| crystal | space group | case | theory | remark | result |
|---|---|---|---|---|---|
| interstitial-type O defect near the interface of an orthorhombic Hf₀.₅Zr₀.₅O₂(100) layer on non-crystalline SiO₂ | - | 3.0 Å into the orthorhombic Hf0.5Zr0.5O2 from interface 2, bonded to 1 Hf + 2 Zr at charge +1, bonded to 1 Hf + 2 Zr at charge -2 | TASK | one site in one model; the defect moves or rebonds away from this site; its depth differs with its charge; the same calculation in HSE06 missed its lab check | transition level above valence band of orthorhombic Hf0.5Zr0.5O2 (0/-2) 1.62 eV |
| GaN (wurtzite), Be content 16.7% and Ge content 16.7% of cation sites | - | no applied stress, one SQS realization with cell contents Ga₃₂Be₈Ge₈N₄₈ | r2SCAN+rVV10 | - | mean Born effective charge of Ga (perpendicular to c) 2.63 e; mean Born effective charge of Ga (along c) 2.76 e; mean Born effective charge of Be (perpendicular to c) 1.85 e; mean Born effective charge of Be (along c) 1.92 e; mean Born effective charge of Ge (perpendicular to c) 3.08 e; mean Born effective charge of Ge (along c) 3.28 e |
| interstitial hydrogen in amorphous tin zinc oxide (Sn:Zn = 1:1) | - | 155-atom supercell, sample 5, EF at the CBM, referenced to ½H₂ | HISS | a learned potential made the glass; not checked against measurements | formation energy at the most stable site (charge +1) -0.82 eV; formation energy at the most stable site (charge -1, counting only the hydride at -1) 0.48 eV |
| bare amorphous Al2O3 | - | N atom (bonded to 3 H, and to Al of the surface) of intact adsorbed NH3, coverage 0.90 per nm² | r2SCAN ΔSCF on r2SCAN+rVV10 geometries | one small patch, and a learned potential made the glass | core-level N 1s binding energy (from the vacuum level of the adsorbate-free surface, calibrated to one measured line) 407.71 eV |
| interstitial hydrogen in amorphous InGaZnO₄ | - | 168-atom supercell, sample 1, EF at the CBM, referenced to ½H₂ | HSE06 (relaxed in HSE06) | a learned potential made the glass; the activation energy is too high, to judge by measurements | lowest formation energy plus long-range migration barrier (charge +1) 0.33 eV |
| bare (001) surface of monoclinic ZrO₂ | - | etch step *OH + *OH → *O + H2O(g) (H2O forming from OH and a neighbouring OH; once the site has reacted with 2 HF), 1.07 nm² surface cell | rev-vdW-DF2//r2SCAN+rVV10 | not checked against measurements; a better way to the gas may need less; the initial surface may have a lower form; the surface is metastable, as it has a lower form | overall barrier (largest rise from any state to a later one, desorption included) 2.10 eV |
| hydroxylated bixbyite In₂O₃(111) with 3.4×10¹⁴ cm⁻² bridging OH groups | - | reaction O-H* + O-InMe(dmp)* → (O)2In(dmp)* + CH4 (later ligand exchange; following O-H* + InMe2(dmp) → O-InMe(dmp)* + CH4; the grafted In is bonded to one O and one OH of the surface; dmp = 3-dimethylaminopropyl), 1.78 nm² surface cell | r2SCAN+rVV10 | may be largely strain | length of the new In-O bond in the product 2.10 Å |
| wurtzite GaN with As on 4.17% of the anion sites | - | stress-free, Ga48N46As2 cell, single domain | DFT-PBEsol | not checked against measurements | piezoelectric constant e33 0.76 C/m²; piezoelectric constant e31 -0.38 C/m²; piezoelectric constant e15 -0.26 C/m²; piezoelectric constant e31,f of a clamped film -0.56 C/m² |
| F-saturated Si(111) (one F bonded to each top Si atom) after 5.2 F per nm² has been adsorbed | - | removal of one surface atom as SiF2(g), 1.15 nm² surface cell | r2SCAN+rVV10 | not checked against measurements; a rebuilt layer, which a real surface needn't reach; an upper bound | removal energy (at the easiest site found, with any ligands taken from the surface) 2.37 eV |
| amorphous InGaZnO_x (In/Ga/Zn molar ratio 2/1/2) | - | O atom (bonded to 1 In and 3 Zn; 3.97 Å from the defect) at an O vacancy holding one H (charge -1; as H on metal; the missing O was bonded to 3 In and 1 Ga; nearest metals Ga at 1.8 Å, In at 2.2 Å, In at 2.4 Å, In at 2.5 Å and Ga at 3.4 Å) | DFT-r2SCAN | not checked against measurements; a learned potential made the glass; it may ionize in a larger cell; metals trap two of the electrons, and in HSE06 such forms are almost never as stable as charge +1; without the cell's charged background, about 0.2 eV higher per unit of positive charge; with the core hole its sign may differ | initial-state O 1s binding-energy shift (relative to its element's mean in the defect-free film) 0.00 eV; initial-state O 1s binding-energy shift (relative to the same atom without the defect) 0.01 eV |
| bare β-Ga2O3(010) | - | C atom (bonded to H and 2 C, and to Ga of the surface) of intact adsorbed acetylacetone (enol), coverage 0.73 per nm² | HSE06 ΔSCF on r2SCAN+rVV10 geometries | its lab check passed, but had no case like this; the surface is metastable, as it has a lower form; at best metastable, as a reacted form is lower; a bond of the surface opens | core-level C 1s binding energy (from the vacuum level of the adsorbate-free surface, calibrated to one measured line) 290.02 eV |
| ferroelectric Pca2_1 Hf₀.₅Zr₀.₅O₂(001) film sandwiched between O-terminated RuO₂(100) electrodes under short-circuit conditions | - | 8 cation planes thick, ordered alloy, rutile RuO2 strained to fit the film, abrupt single-domain model, polarization counted from cubic fluorite, with 1/2 O removed and 1/2 F added for each outermost cation at its top interface, at the bottom electrode | PBEsol on r2SCAN+rVV10 geometries | the same calculation in r2SCAN+rVV10 missed its lab check; an electrode reconstructed; sensitive to spin; includes any change in the interface's bonding | change in the electron barrier on polarization switching (pointing away from the electrode minus toward it) 1.46 eV |
| zinc monoxide (ZnO) | - | cobalt dopant on a zinc site, q = +1, S = 4/2, n_def = 1×10²⁰ cm⁻³, without phonon–carrier scattering, orientational average | r2SCAN + T-matrix and Boltzmann transport | this method missed its lab check on dopants that give free carriers; the defect's scattering is probably a little low; leaves out scattering by the defect's spin or reorientation; the change in the bonds probably reaches beyond the atoms calculated | lattice thermal conductivity at 300 K (with only the defect's force-constant change) 43.6 W/(m K) |
| the gas-phase ligand exchange Ta(N(CH3)2)5 + SiH2Cl2 → TaH(N(CH3)2)4 + SiHCl2N(CH3)2 | - | - | PBE0-D3(BJ)//ωB97X-D3(BJ) | not checked against measurements | transition-state enthalpy at 298 K (relative to the separated reactants, singlet path, step 2 of 2) -2.7 kJ/mol |
| Si₃N₄/GaN stack with interfaces on the polar GaN faces | - | Ga atom (bonded to 4 N at 1.91 to 1.99 Å; 1.9 Å from the defect's centre; 1.3 Å into the GaN from the interface at the N face (000-1) of GaN) at an N dangling bond (backed by three Ga) (charge 0; spin moment 1 μB; 1.0 Å into the GaN from the interface at the N face (000-1) of GaN) in a stack | DFT-HSE06 | one small model of the interface | intrinsic-atomic-orbital (IAO) charge of Ga (ground state) 0.88 e |
| the reaction Ir(CH2CHCH2)(CO)3* → Ir(CH2CCH2)(CO)3* + H* on Ir(211) precovered with 5.5 H per nm² | - | 1.82 nm² cell | RPBE//rev-vdW-DF2 | - | energy of the transition state relative to the gas-phase reactant -0.42 eV; energy of the transition state less that on the clean surface, both relative to the gas 1.25 eV |
| F-43m GaAs host with titanium incorporated at 3.12% of the gallium lattice positions (6.9×10²⁰ cm⁻³) | - | periodic array of neutral dopants, at the undoped r2SCAN lattice, a competing form, site symmetry -43m | DFT-r2SCAN | not checked against measurements | energy relative to the preferred form with site symmetry -42m 0.10 eV; mean nearest-neighbor distance of Ti 2.499 Å; displacement of Ti from the lattice site 0.00 Å; magnetic moment per dopant 1 μB |
| surface reaction SiH₃CH₃* → SiH₂CH₃* + H* over PtSi(011), Si-terminated, axes b < a < c, with a preadsorbed Cl density of 6.3 per nm² | - | surface cell area 1.58 nm² | r2SCAN+rVV10//rev-vdW-DF2 | the same calculation in rev-vdW-DF2 missed its lab check on clean surfaces' barriers; the surface itself rearranges | activation barrier from the adsorbed reactant 0.51 eV; reverse activation barrier from the separately adsorbed products 0.70 eV; energy of the transition state relative to the gas-phase reactant 0.28 eV |
| amorphous In-Ga oxide (In:Ga = 1:5) | - | Ga atom (bonded to 5 O; 3.00 Å from the defect) at interstitial H (charge -1; as H on metal; nearest metals Ga at 1.6 Å, Ga at 2.1 Å, In at 2.9 Å, Ga at 3.0 Å and Ga at 3.0 Å) | LAK on r2SCAN geometries | such values missed their lab check; a learned potential made the glass; usually not the lowest form at this charge | quadrupole coupling C_Q of ⁷¹Ga -12.3 MHz |
| gas-phase dissociation CoCp(SMe2)⁺ → CoCp + Me2S⁺ | - | - | ωB97M-V//ωB97X-D3(BJ) | not checked against measurements | dissociation energy at 0 K 4.05 eV |
| aqueous [TiO(C6H5O3)(OH)3]²⁻ | - | distorted octahedral, singlet, ligand bound by 1 carbonyl O and 1 phenolic O; ligand, in any protonation state: maltolate | B3LYP-D4/C-PCM with no outer waters | - | bond length from Ti to the ligand's phenolic O 2.088 Å; bond length from Ti to the ligand's carbonyl O 2.600 Å; bond length from Ti to oxo 1.691 Å; shortest bond length from Ti to hydroxide 1.980 Å; longest bond length from Ti to hydroxide 1.992 Å |
| non-crystalline Ga-Zn oxide of metal composition Ga:Zn = 5:1 | - | O atom (bonded to 2 Ga and 1 Zn; 2.86 Å from the defect) at interstitial H (charge -1; as a hydroxyl; nearest metals Ga at 2.3 Å, Ga at 2.4 Å, Ga at 2.4 Å, Zn at 2.7 Å and Ga at 3.1 Å) | HSE06 on r2SCAN geometries | such values missed their lab check; a learned potential made the glass; metals trap two of the electrons; includes a lasting rearrangement of the glass | quadrupole coupling C_Q of ¹⁷O 5.51 MHz |
| gas-phase dissociative electron attachment e⁻ + MgCpCl → MgCp⁻ + Cl | - | - | CCSD(T)//ωB97X-D3(BJ) | not checked against measurements | thermochemical threshold energy at 0 K 3.93 eV |
| InAlP₂ (P-4m2) doped with cadmium to 6.8×10²⁰ cm⁻³ (6.25% of the indium sites) | - | ordered alloy, periodically repeated neutral dopants, lattice constants fixed at the undoped r2SCAN values, no SOC | LAK on r2SCAN geometries | not checked against measurements | band velocity relative to the undoped band's (corrected for the array's band folding, at the Fermi surface) 0.96; spectral weight kept by the unfolded band (at the Fermi surface) 83 %; share of the band on Cd (at the Fermi surface) 5.0 %; share of the band on the replaced atom before doping (at the Fermi surface) 1.1 % |
| clean Si₀.₇₅Ge₀.₂₅(001)-2×1 | - | band of the bend of SiH bonded to three Si (2 modes per cell) at the reacting site after the step PH3(g) → PH2* + H* (at the two atoms of one dimer (bare Si and bare Si)), cell area 2.4 nm² | DFT-PBEsol | not checked against measurements; the product may have lower forms | infrared intensity (per cell, field normal to the surface) 0.0 km/mol |
| BN | F-43m | Be on B's site next to a vacancy of N, charge +1, spin 1/2, about C3v symmetry, nucleus: B with 4 N at 1.55 to 1.57 Å, 2.57 Å from the atom with the most spin, mean of 3 alike, the higher in isotropic coupling's size of 2 such | DD-PBE0 on HSE06 geometries | the sign means little, as η is near 1 | quadrupole coupling eQVzz/h of ¹¹B 0.27 MHz |
| (101) surface of α-cristobalite SiO₂ bearing 2.4 trimethylsiloxy and 2.4 OH groups per square nanometer | - | surface Si atom (bonded to O and 2 C, and to O of the adsorbate; 1.4 Å below the adsorbate-free surface's top heavy atom) beside reacted HCHO (turned into C2H5O (with CH3 from the slab, on Si)), adsorbed at a surface density of 0.61 × 10¹⁴ per cm² | r2SCAN+rVV10 | one of several forms of this termination; other products may be lower | bond length Si-O 1.63 Å; shortest bond length Si-C 1.85 Å; longest bond length Si-C 1.86 Å; bond length Si-O (to the adsorbate) 1.66 Å |
| substitutional Si on the C site near the SiO₂/4H-SiC(1-100) interface | - | 4-fold Si-coordinated site in 4H-SiC, 2.1 Å away from interface 2 | HISS | one site in one model; includes a wider rearrangement of the stack; its rebonding leaves an atom further out short of a bond; not converged with the cell's size; its depth differs with its charge; the same calculation in HSE06 missed its lab check | effective correlation energy U (charge +3) -0.39 eV |
| non-crystalline SiOₓ of composition x = 1.75 (Si₄₀O₇₀ cell) | - | one NH3 molecule, lowest-energy site in one cell, centered 2.4 Å from the nearest atom of the pristine glass, shortest contact N–Si 2.04 Å | PBE0-D3(BJ) on r2SCAN+rVV10 geometries | not checked against measurements; the glass is a bond-switching model | solution energy (from the free gas, negative if bound) -0.69 eV |
| the aqueous conversion of [Ce(C8H4O4)(H2O)8]⁺ (tricapped trigonal prismatic, doublet, ligand bound by 1 carboxyl O) to [Ce(C8H4O4)(H2O)6]⁺ (square antiprismatic, doublet, ligand bound by 2 carboxyl O) | - | balanced by liquid water; ligand, in any protonation state: phthalate | ωB97M-V/SMD//B3LYP-D4 with 12 explicit outer waters and a learned potential's vibrations | not checked against measurements; unsure by about 10 kJ/mol | standard Gibbs energy change at 25 °C 16.0 kJ/mol |
| reaction SiH₂I₂* → SiH₂I* + I* on Ni-terminated δ-Ni₂Si(100) (axes b < a < c) precovered with 13.4 Si per nm² | - | surface cell area 1.05 nm² | optB88-vdW//rev-vdW-DF2 | not checked against measurements; the surface itself rearranges | reaction energy (each species adsorbed separately) -1.48 eV |
| amorphous InGaZnO_x (In/Ga/Zn molar ratio 2/3/1) | - | O atom (bonded to 2 In and 2 Ga at 1.86 to 2.47 Å), melt-quench model no. 8, without defects | r2SCAN with semicore states | such values missed their lab check; a learned potential made the glass | quadrupole coupling C_Q of ¹⁷O -3.09 MHz |